{"formula": "gaseous SiF3(OCH2CF3)", "case": "name: trifluoro(2,2,2-trifluoroethoxy)silane", "xc": "ωB97M-V//ωB97X-D3(BJ)", "remark": "the ion is at best metastable", "silicon 3s content of the orbital containing the added electron in the relaxed negative ion [%]": 33, "silicon 3p content of the orbital containing the added electron in the relaxed negative ion [%]": 32, "fluorine 2p content of the orbital containing the added electron in the relaxed negative ion [%]": 19, "excess-electron orbital weight outside the occupied free-atom shells (relaxed anion) [%]": 9, "√⟨r²⟩ of the excess-electron orbital at the anion's equilibrium structure [Å]": 1.7}